Simulation summary

We ran PET-OMat-S (machine-learned potential) on Al_Ga in InGaSSe in C2/m (1 in 6) (remark: doubtful: it includes the strain energy of another functional's geometry) and found that its substitution energy is -0.57 eV.

When P_B in Sr2Pt6BSb in R-3m (1 in 4) is calculated with PET-MAD-S 1.6 (machine-learned potential), the substitution energy is -0.58 eV.

When the (010) surface of NbCoAl in Pnma (7.7 Å film) is calculated with MS0, the work function is 4.59 eV.

When CaMgO6 in C2 is calculated with HSE06 hybrid DFT, the volume is 10.7 Å3/atom.

We ran r²SCAN+D3(BJ)+SOC on the (11-20) facet of Hf2NbMoC4 in R3m (6.4 Å film) and found that its work function is 3.65 eV.

We ran DFT-LDA on La2AsTe in R-3m and found that its density of states N(E) averaged over approximately EF ± 0.4 eV is 0.451 states/eV per atom.

We ran DFT (PBEsol) on MgPtO3 in R3c and found that its strong optical absorption onset E_onset at 10 μm⁻¹ is 1.883 eV, its reflectivity at 589 nm is 41.39 %, its refractive index n (λ = 589 nm) is 4.219, its 589 nm extinction coefficient is 1.248, its refractive index n (λ = 193 nm) is 1.231 and its 193 nm extinction coefficient is 1.090.

We ran DFT-LDA on a (110) film of Sr2MgZn (about 8 Å thick, with Tl for the outermost Mg) (remark: doubtful) and found that its density of states N(E) averaged over approximately EF ± 0.2 eV is 0.953 states/eV per atom.